Simulation summary

In experiments on GeTe (R3m), the optical gap is 0.8 eV (crystalline, approximate absorption edge, probably Burstein-shifted above the true gap).
Task: estimate the DD-RSH-CAM result for gamma-germanium telluride.
Answer: theoretical DD-RSH-CAM band gap 0.27 eV

Task: estimate the G₀W₀@r2SCAN result for Nb3Sc11O24 [P1].
Answer: quasi-particle gap from single-shot GW 5.18 eV

Task: estimate the r2SCAN+U result for V2Mg4O9 [P-3c1].
Answer: formation energy from the elements -2.7 eV per atom

In the lab, ZnGa2Te4 (I-4) shows a band gap of 1.35 eV (defect chalcopyrite, 298 K, structure uncertain).
Q: What does G0W0 with the Wannier-Mott model (from r2SCAN) give for defect chalcopyrite ZnGa2Te4 [I-4] (remark: estimated for the indirect exciton, with the direct one at 2.20 eV, and with the binding by the Wannier-Mott model)?
A: The theoretical optical band gap (G0W0-BSE) is 2.06 eV.

Task: estimate the r2SCANh result for SnTi3Zr4Pb8O24 [I4mm].
Answer: theoretical band gap with SOC 3.16 eV, ρ_calc 8.13 g/cm³ and E_hull (compound itself excluded from the hull) 41 meV per atom

Q: What does HSE06 give for Zn2SiSe4 [I-42m]?
A: The theoretical minimum direct energy gap is 3.21 eV, the theoretical band gap with SOC is 3.03 eV, the ρ_calc is 4.63 g/cm³ and the E_hull (compound itself excluded from the hull) is 22 meV per atom.

Q: What does r²SCAN give for interstitial Al in BaCu10P4 [C2/m]?
A: The change in total cell magnetisation on addition of one aluminum atom is 0.00 μ_B.

Q: What does r²SCAN give for the (10-12) facet of Pb3MgLi5 [P63/mcm]?
A: The surface energy per unit area is 0.5 J m⁻².

Task: estimate the r2SCAN+rVV10 result for BiBr2F [Immm].
Answer: cell volume per atom 29 Å³/atom

Task: estimate the HSE06 result for ordered Ag2Te0.5S2.5 [Cm].
Answer: theoretical minimum direct energy gap 1.33 eV

Q: What does r²SCAN give for the (10-17) surface of KCu4Se2 [R-3m]?
A: The surface energy per unit area is 0.3 J m⁻².

Q: What does r²SCAN give for CuV2 [Immm] (NSP calculation)?
A: The ρ_calc is 7.11 g/cm³, the cohesive energy is 4.26 eV per atom and the total DOS at the Fermi energy is 0.824 per eV per atom.